{"compound": "PbF2(0 0 1)", "space_group": "P212121", "system": "8.0 Å film", "method": "HSEsol", "EA [eV]": 1.72}